DFT results

tetragonal Ni5Pt (#123), (110) surface plane, 10.9 Å film | r²SCAN | average nearest-neighbor distance ⟨dNN⟩: 2.415 Å | z_max − z_min of the slab's atomic positions: 9.529 Å | minimum interatomic distance: 2.355 Å
α-HfSb2, (010) surface plane, 11.2 Å film | SG4 (remark: doubtful) | DOS within ~0.2 eV of EF: 0.458 states/eV per atom
Ca2Ni3ZnSi4 (P-4m2) | LDA | DOS within ~0.4 eV of EF: 0.444 states/eV per atom
Cu2FeAlO4 (P-3m1), (11-20) surface, 7.0 Å film | BEEF-vdW (remark: doubtful: the run may have ended in a false, metastable or unconverged electronic or spin state) | net magnetic moment μ: 0.52 Bohr magnetons per atom
tetragonal CuZrSiP (#129) | LDA (remark: doubtful) | DOS within ~0.4 eV of EF: 0.178 states/eV per atom
α-Sn (Fd-3m), Cr substituting for Sn, 1 in 32 | LDA | DOS within ~0.4 eV of EF: 0.215 states/eV per atom | maximum spin magnetic moment on a single atom: 3.298 Bohr magnetons
hexagonal Pd3Pt (#187), Au_Pt center, 11.1% Au | r²SCAN | DOS within ~0.4 eV of EF: 1.659 states/eV per atom
tetragonal AuCo8 (#139) | r²SCAN | DOS within ~0.2 eV of EF: 0.684 states/eV per atom | spin polarization near the Fermi level: -64.38 % | VRH shear modulus G: 89.95 GPa | Young's modulus (Voigt–Reuss–Hill average): 235.0 GPa | C11: 339.8 GPa | C12: 87.46 GPa
Y5Hf3As8 (R-3m), Sb substituting for As (next to 3 Hf and 3 Y), 1 in 16 | TPSS | DOS within ~0.4 eV of EF: 0.319 states/eV per atom
Ge8S3Te5 (Pm), neutral H interstitial, 32-atom cell | vdW-DF3-opt2 | computed E_gap (HOMO-LUMO): 0.000 eV
Sc5Sb4Bi (Immm), neutral Sc vacancy (site 2 of 3), 30-atom cell | rMS-RPBEl | DOS within ~0.4 eV of EF: 0.314 states/eV per atom
monoclinic Ge7Si9 (#8), neutral Va_Si center (site 7 of 9), 48-atom cell, Ge-rich | optB86b-vdW (remark: doubtful: it includes the strain energy of another functional's geometry) | energy of formation: 3.17 eV